At the GGA-PBEsol level, monoclinic Co₃Fe intermetallic in C2/m ((001)-plane biaxial strain: +1.2%) shows a longest distance from Co to its first shell of neighbours of 2.507 Å and a strain normal to the (001) plane of -1.239 %.